DFT results

Within r2SCAN, CaO6PbZr2 (Pmc21) is found to have a magnetization M of 0.00 Bohr magnetons per atom. Ga2LaRh (Cmmm) was studied in PBEsol, where its magnetization M equals 0.00 Bohr magnetons per atom. Bi2O9Si3 (P63/m) was studied in HSE06, where its magnetization M equals 0.00 Bohr magnetons per atom. Within r2SCAN, calcium metagermanate (CaGeO3) (Pbca) is found to have a magnetization M of 0.00 Bohr magnetons per atom. BSi3Zr5 (P63/mcm) was studied in r2SCAN, where its magnetization M equals 0.00 Bohr magnetons per atom. Within r2SCAN, CoFeZr (Imma) is found to have a magnetization M of 0.93 Bohr magnetons per atom. Within r2SCAN, C3Hf2Zr2 (C2/m) is found to have a magnetization M of 0.00 Bohr magnetons per atom. I2La2Po (P-3m1) was studied in rev-vdW-DF2, where its magnetization M equals 0.00 Bohr magnetons per atom. Within r2SCAN+rVV10, monoclinic Cu2S3Si (Cc) is found to have a magnetization M of 0.00 Bohr magnetons per atom. Within r2SCAN+rVV10, AgLa5Se8 (I-4) is found to have a magnetization M of 0.00 Bohr magnetons per atom. GaGeHLa (P3m1) was studied in r2SCAN+rVV10, where its magnetization M equals 0.00 Bohr magnetons per atom. Within r2SCAN, Mg3CrN4 (Pmn21) is found to have a magnetization M of 0.00 Bohr magnetons per atom. Within r2SCAN, AuK2P (Cmcm) is found to have a magnetization M of 0.00 Bohr magnetons per atom. Within r2SCAN, wurtzite-kesterite Ag2S4SiZn is found to have a magnetization M of 0.00 Bohr magnetons per atom. thulium(III) telluride (Tm2Te3) (Fddd) was studied in r2SCAN (remark: 4f moments left out), where its magnetization M equals 0.00 Bohr magnetons per atom. Within r2SCAN, TiZn2Zr (P4/mmm) is found to have a magnetization M of 0.00 Bohr magnetons per atom.